Simulation summary

Formula	Case	Theory	Remark	Result
Fm-3m LaSe(100) on F-43m InP(110)	-	r2SCAN+rVV10 with HSE06 band edges	this method failed a lab check: a barrier's change between two metals on one substrate	electron barrier 0.16 eV; hole barrier 1.22 eV
orthorhombic Y<sub>3</sub>Ge<sub>5</sub>(010) on top of TiO<sub>2</sub>(100) [P4<sub>2</sub>/mnm]	-	r2SCAN+rVV10 with HSE06 band edges	this method failed a lab check: a barrier's change between two metals on one substrate	electron barrier 0.47 eV; hole barrier 2.90 eV
film of Zr<sub>6</sub>FeAl<sub>2</sub> on 3C-SiC(001)	-	r2SCAN with HSE06 band edges	this method failed its lab check	electron barrier 0.30 eV; hole barrier 1.92 eV
Pm-3m Ti3AlN(111) on P-3m1 HfS2(0001)	-	r2SCAN+rVV10 with HSE06 band edges	this method failed a lab check: a barrier's change between two metals on one substrate	electron barrier 0.19 eV; hole barrier 1.65 eV
film of PtSi on AlGaSb<sub>2</sub>(110)	-	r2SCAN with HSE06 band edges	this method failed a lab check: a barrier's change between two contacts on one III–V crystal; this method failed a lab check: a barrier's change between two nitrides or other such compounds on Si or Ge	electron barrier 0.43 eV; hole barrier 0.42 eV
film of YB<sub>12</sub> on Ga<sub>2</sub>AsP(001)	-	r2SCAN with HSE06 band edges	this method failed its lab check	electron barrier 0.78 eV; hole barrier 1.02 eV
film of Y on 4H-SiC(000-1)	-	r2SCAN with HSE06 band edges	this method failed its lab check	electron barrier 2.20 eV; hole barrier 0.94 eV
Si→Te substitution at the NiSi(101)/Si(111) junction interface	1.95×10¹⁴ per cm²	r²SCAN	an idealized interface; this method failed its lab check	electron barrier 0.29 eV; hole barrier 0.49 eV
monoclinic MoTe<sub>2</sub>(001) on top of tetragonal Rb<sub>2</sub>HgO<sub>2</sub>(001)	-	r2SCAN+rVV10 with HSE06 band edges	this method failed a lab check: a barrier's change between two metals on one substrate	electron barrier 2.65 eV; hole barrier 0.75 eV
film of ReSi on Si(111)	-	r2SCAN with HSE06 band edges	-	electron barrier 0.40 eV; hole barrier 0.72 eV
amorphous Zr0.8Ti0.2O1.45N0.36 on 4H-SiC	-	r2SCAN with hybrid band edges	a learned potential made the glass; this method failed a lab check: barrier for electrons	electron barrier -0.274 eV
film of Pt<sub>2</sub>Ga<sub>3</sub> on β-Ga<sub>2</sub>O<sub>3</sub>(100)	-	r2SCAN with HSE06 band edges	this method failed its lab check	electron barrier 0.45 eV; hole barrier 3.74 eV